First-principles data

calcium rhodium aluminum boride Ca2Rh5AlB2 in P4/mbm; r2SCAN meta-GGA; Ca 3d contribution to N(E_F) in states per eV per Ca atom 0.13; Rh 4d contribution to N(E_F) in states per eV per Rh atom 0.32; Al 3p contribution to N(E_F) in states per eV per Al atom 0.27; B 2p contribution to N(E_F) in states per eV per B atom 0.20
Ba4SrAu5 intermetallic in P4/mmm; r2SCAN meta-GGA; imaginary part of the interband dielectric function at 0.5 eV 18; imaginary part of the interband dielectric function at 0.75 eV 6.4; imaginary part of the interband dielectric function at 1 eV 6.0; imaginary part of the interband dielectric function at 1.25 eV 5.7; imaginary part of the interband dielectric function at 1.5 eV 6.2; imaginary part of the interband dielectric function at 2 eV 5.4
Y3Pd5 intermetallic in Cmcm; r2SCAN meta-GGA; resistivity × MFP, worst axis 28.1 ×10⁻¹⁶ Ω m²
Sc2PdGe in P21/m; r2SCAN meta-GGA; n(Ge 4p) per atom summed over filled states 3.5; normalized first moment of the occupied Ge 4p projected density of states about E_F -2.62 eV
C8H16N2O6Zn in P21/c; r2SCAN+rVV10; electron density-of-states effective mass 8.2 m0; effective DOS N_c (T = 300 K) 5.9e+20 cm^-3; gap to the next-higher conduction band 0.00 eV; hole effective mass 3.6 m0; valence band DOS mass 9.1 m0; N_v at 300 K 6.9e+20 cm^-3
Zr3RuIr2 intermetallic in Cmmm; r2SCAN meta-GGA; unscreened intraband plasma energy 5.72 eV; lowest bare plasma energy over all polarisations 4.64 eV; lowest plasmon energy ħω_pl 11.93 eV; α_s (opaque sample) 41 %; visible light transmittance of a 10 nm film 22 %; width of the hyperbolic frequency range 0.00 eV
rubidium potassium copper fluoride Rb4KCu3F12 in I4/mmm; r2SCAN meta-GGA; n(F 2p) per atom summed over filled states 5.7; band center ε_2p − E_VBM of occupied F states -3.14 eV
barium strontium rhodium oxide BaSrRhO3 in C2/m; r2SCAN meta-GGA; average on-site plus induced spin moment μ_s per Rh 0.99 μ_B